First-principles data

Calculations on Er3CuGeS7 (P63) (at 300 K) with DFT-r2SCAN yield a κ_L along a in a single 100 nm grain of 1.2 W/m·K, a b-axis lattice thermal conductivity of a single 100 nm grain of 1.2 W/m·K and a c-axis lattice thermal conductivity of a single 100 nm grain of 1.5 W/m·K.
Calculations on Al4TiO8 (C2/m) (at 600 K) with DFT-r2SCAN yield a κ_L along a in a single 100 nm grain of 4.3 W/m·K, a b-axis lattice thermal conductivity of a single 100 nm grain of 12 W/m·K and a c-axis lattice thermal conductivity of a single 100 nm grain of 5.1 W/m·K.
With DFT-r2SCAN, we obtain for Hg3BeS4 (I-42m) (at 300 K) a κ_L along a in a single 100 nm grain of 0.56 W/m·K, a b-axis lattice thermal conductivity of a single 100 nm grain of 0.56 W/m·K and a c-axis lattice thermal conductivity of a single 100 nm grain of 0.44 W/m·K.
With DFT-r2SCAN, we obtain for La4Al2O9 (P21/c) (at 600 K) a κ_L along a in a single 100 nm grain of 1.4 W/m·K, a b-axis lattice thermal conductivity of a single 100 nm grain of 1.2 W/m·K and a c-axis lattice thermal conductivity of a single 100 nm grain of 1.2 W/m·K.
With DFT-r2SCAN, we obtain for BaBi2Ga2O7 (C2) (at 300 K) a κ_L along a in a single 100 nm grain of 1.4 W/m·K, a b-axis lattice thermal conductivity of a single 100 nm grain of 1.1 W/m·K and a c-axis lattice thermal conductivity of a single 100 nm grain of 1.0 W/m·K.
With DFT-r2SCAN, we obtain for α-Li7VN4 (at 300 K) a κ_L along a in a single 100 nm grain of 4.0 W/m·K, a b-axis lattice thermal conductivity of a single 100 nm grain of 4.0 W/m·K and a c-axis lattice thermal conductivity of a single 100 nm grain of 5.7 W/m·K.
Calculations on InVO(PO4) (P-1) (at 300 K) with r²SCAN+U yield a κ_L along a in a single 100 nm grain of 3.4 W/m·K, a b-axis lattice thermal conductivity of a single 100 nm grain of 4.3 W/m·K and a c-axis lattice thermal conductivity of a single 100 nm grain of 3.0 W/m·K.
Calculations on BiCu3S4 (I-42m) (at 300 K) with DFT-r2SCAN (remark: metallic, and in good metals electrons carry most of the heat; the lattice part leaves out scattering by electrons, so may be too high) yield a κ_L along a in a single 100 nm grain of 2.1 W/m·K, a b-axis lattice thermal conductivity of a single 100 nm grain of 2.1 W/m·K and a c-axis lattice thermal conductivity of a single 100 nm grain of 1.3 W/m·K.